Calculated properties

Crystal; System; Theory; Remark; Bulk-referenced ionization potential (average of the two surfaces) [eV]
slab model of the tetragonal ZrO2 (001) surface (P42/nmc, free-standing, 2 cation layers); indexed on a 3.6 × 3.6 × 5.2 Å cell, bare; HSE06 on r²SCAN+rVV10 geometries; "this method missed its lab check; the k-mesh can miss a band edge"; 8.18